Simulation summary

| crystal | system | functional | remark | result |
|---|---|---|---|---|
| an extra Br atom in amorphous Ti35Si22N43 | in one cell, at the most stable site, with nearby atoms Ti 2.62, Ti 2.72, Ti 2.74 Å away, without zero-point energy | r²SCAN | not checked against measurements; a site's energy may be too low, if the glass itself settled; a most stable site has a host atom moved to another place, and a lower one may have been missed; a learned potential made the glass | solution energy at the most stable site (per atom, from Br2 gas) -2.47 eV |
| one oxygen atom introduced into the amorphous Ru$_{70}$Ta$_{30}$ structure | in one cell, at the most stable site, with nearby atoms Ta 2.02, Ta 2.07, Ta 2.09, Ru 2.27 Å away, without zero-point energy | RPBE on rescaled r2SCAN geometries | not checked against measurements; the glass itself settled at a site, which makes this unsure; a most stable site has a host atom moved to another place, and a lower one may have been missed; a learned potential made the glass | solution energy at the most stable site (per atom, from triplet O2 gas) -2.00 eV |
| one hydrogen atom introduced into the amorphous Ru$_{37}$Ta$_{37}$N$_{26}$ structure | one cell, lowest-energy site, neighbours Ru 1.74 Å, Ru 1.75 Å, Ta 2.17 Å, zero-point energy not included | r²SCAN | not checked against measurements; a learned potential made the glass | solution energy at the most stable site (per atom, from H2 gas) -0.19 eV |
| an extra He atom in amorphous WSi2 | mean over cells, without zero-point energy | RPBE on rescaled r2SCAN geometries | not checked against measurements; a most stable site has a host atom moved to another place, and a lower one may have been missed; a learned potential made the glass | solution energy at the most stable site (per atom, from He gas) 1.31 eV |
| an extra O atom in amorphous VN | begun with parallel moments, in one cell, at the most stable site, with nearby atoms V 1.92, V 1.95, V 2.00, V 2.08 Å away, without zero-point energy | r2SCAN on rescaled PBEsol geometries | not checked against measurements; this functional tends to overestimate metals' moments; the glass itself settled at a site, which makes this unsure; a learned potential made the glass | solution energy at the most stable site (per atom, from triplet O2 gas) -3.20 eV |
| one hydrogen atom introduced into the amorphous Ru$_{70}$Ta$_{30}$ structure | in one cell, at the most stable site, with nearby atoms Ru 1.79, Ru 1.88, Ta 2.11, Ta 2.24 Å away, without zero-point energy | RPBE on rescaled r2SCAN geometries | the same calculation in r2SCAN missed its lab check on diffusion barriers; a learned potential made the glass | solution energy at the most stable site (per atom, from H2 gas) 0.05 eV |
| one fluorine atom introduced into the amorphous Ta$_{75}$Si$_{25}$ structure | single-cell value, strongest binding site, Ta neighbor distances 2.18/2.18/2.23/2.25 Å, w/o ZPE | PBEsol on rescaled r2SCAN geometries | not checked against measurements; a learned potential made the glass | solution energy at the most stable site (per atom, from F2 gas) -2.12 eV |
| an extra N atom in amorphous Ta50C25N25 | mean over cells, without zero-point energy | RPBE on rescaled r2SCAN geometries | not checked against measurements; a most stable site has a host atom moved to another place, and a lower one may have been missed; a cell of the glass isn't fully settled; a learned potential made the glass | solution energy at the most stable site (per atom, from N2 gas) -1.30 eV |